DFT results

tetragonal PdCr2Te4 (I41/amd), neutral Te antisite on the Cr site (Te_{Cr}), 28-atom supercell
functional: HSE
density of electronic states g(E) within roughly 0.4 eV on either side of the Fermi level: 0.395 states/eV per atom
electron spin polarization in an energy window around E_F: -2.66 %
net μ_spin per cell: 19.17 μ_B
maximum local spin moment: 3.349 μ_B

monoclinic Pd8Au3 (C2/m), Li on the Au site (Li_{Au}) (next to 12 Pd), site fraction 1/9
functional: GGA-PBEsol
density of electronic states g(E) within roughly 0.4 eV on either side of the Fermi level: 1.343 states/eV per atom